Simulation summary

* tetragonal LaSb (space group P4/mmm): DFT (PBE) density 7.12 g/cm³, energy above competing phases 228 meV/atom, cohesive energy 4.51 eV/atom, states at Fermi level 0.43 per eV per atom [experimental value: LaSb (Fm-3m): cohesive energy 913 kJ/mol (heats of formation)]
* cubic Cs2RbYF6 (space group Fm-3m): r2SCAN meta-GGA density 4.09 g/cm³, energy above competing phases 11 meV/atom, cohesive energy 4.72 eV/atom
* orthorhombic Ca2TiS4 (space group Cmmm): r2SCAN meta-GGA density 2.54 g/cm³, cohesive energy 4.94 eV/atom
* orthorhombic NbBe4Al (space group Cmmm), nonmagnetic calculation: r2SCAN meta-GGA density 4.00 g/cm³, cohesive energy 4.36 eV/atom, states at Fermi level 0.28 per eV per atom